Calculated properties

* BP (F-43m) with a substitutional sulfur concentration of 2.7×10²¹ cm⁻³ (6.25% of the phosphorus sublattice), neutral dopants in a periodic supercell, lattice constants fixed at the undoped r2SCAN values, -43m site symmetry: DFT (r2SCAN) (remark: not checked against measurements) average S nearest-neighbor distance 1.995 angstrom, distance of S from the ideal lattice position 0.00 angstrom, avg. NN bond length of the replaced host atom (undoped) 1.964 angstrom